Computed values

hydroxylated α-cristobalite SiO2(101) (4.9 single silanols/nm²), reaction O-H* + MoOCl4 → O-MoOCl3* + HCl, cell footprint 1.63 nm², gas pressure set to 10 Pa
functional: transition-state theory on r2SCAN+rVV10
remark: not checked against measurements
Arrhenius activation energy of desorption of the gaseous product (250 °C): 0.44 eV
log10 of the prefactor of desorption of the gaseous product in s⁻¹ (250 °C): 15.9
log10 of the rate constant of desorption of the gaseous product in s⁻¹ (250 °C): 11.7

a-HfO2 slab with 6.7 surface OH per nm², reaction C6H15OSi* + H* → C6H16OSi at a full inhibitor layer of butyl(dimethylamino)dimethylsilane (bound by SiMe2(nBu)(NMe2) + H* → SiC6H15* + C2H7N; 2.5 per nm²), 1.19 nm² of surface per supercell
functional: transition-state theory on HSE06-D3(BJ)//r2SCAN+rVV10
remark: r2SCAN+rVV10 missed its lab check on layers' densities and losses; one patch of a glass that a learned potential made; other bonds change too
Arrhenius activation energy of desorption of the gaseous product (250 °C): 1.47 eV
log10 of the rate constant of desorption of the gaseous product in s⁻¹ (250 °C): 6.0

a-Si3N4 surface bearing 4.3 NH2 groups and 4.3 NH groups per nm², reaction N-H* + Si(nPr)(OMe)3 → N-Si(nPr)(OMe)2* + MeOH (Si(nPr)(OMe)3 = trimethoxy(propyl)silane), cell footprint 1.16 nm², gas pressure set to 10 Pa
functional: transition-state theory on ωB97M-V//r2SCAN+rVV10
remark: not checked against measurements; its edge-sharing tetrahedra may be unusually reactive; one patch of a glass that a learned potential made; the slab has a lower form
Arrhenius activation energy of desorption of the gaseous product (250 °C): 0.44 eV
log10 of the rate constant of desorption of the gaseous product in s⁻¹ (250 °C): 11.3

a-Al2O3 slab with 7.2 surface OH per nm², reaction O-H* + AlMe3 → O-AlMe2* + CH4 (AlMe3 = trimethylaluminium) at a full inhibitor layer of acetic acid (bound by AcOH + OH* → C2H3O2* + H2O; 5.4 per nm²), less one molecule per cell,, cell footprint 1.11 nm², gas pressure set to 10 Pa
functional: transition-state theory on HSE06-D3(BJ)//r2SCAN+rVV10
remark: not checked against measurements; one patch of a glass that a learned potential made; the reference layer relaxed to a lower form; the slab has a lower form; with estimated vibrations
Arrhenius activation energy of desorption of the gaseous product (250 °C): 0.02 eV
log10 of the rate constant of desorption of the gaseous product in s⁻¹ (250 °C): 12.9

a-Ta2O5 slab with 4.7 surface OH per nm², reaction O-H* + Mo(NMe2)4 → O-Mo(NMe2)3* + HNMe2 (with further changes of bonds; Mo(NMe2)4 = tetrakis(dimethylamido)molybdenum), cell footprint 1.27 nm², gas pressure set to 10 Pa
functional: transition-state theory on rev-vdW-DF2//r2SCAN+rVV10
remark: not checked against measurements; one patch of a glass that a learned potential made; other bonds change too; the path was followed in a higher electronic state; the slab has a lower form; with estimated vibrations
Arrhenius activation energy of desorption of the gaseous product (250 °C): 0.65 eV
log10 of the rate constant of desorption of the gaseous product in s⁻¹ (250 °C): 7.7

clean copper (111) surface, reaction [C2H5O]* + Hf(NEtMe)4 → NEtMe* + [C2H5O]Hf(NEtMe)3 (Hf(NEtMe)4 = tetrakis(ethylmethylamido)hafnium) at a full inhibitor layer of ethanol (bound by EtOH → C2H5O* + ½ H2; 4.7 per nm²), cell footprint 1.48 nm², gas pressure set to 10 Pa
functional: transition-state theory on optB88-vdW//r2SCAN+rVV10
remark: not checked against measurements; a surface atom is drawn up, over an unknown barrier; with estimated vibrations
Arrhenius activation energy of desorption of the gaseous product (250 °C): 0.94 eV
log10 of the rate constant of desorption of the gaseous product in s⁻¹ (250 °C): 10.0